Calculations on Cs3RbTe [No. 221] with PBE yield a volumetric mass density of 2.35 g/cm^3, a formation energy ΔEcp relative to the most competing phases of 78 meV per atom, a cohesive energy Ec of 1.62 eV per atom and a N(EF) of 0.23 per eV per atom.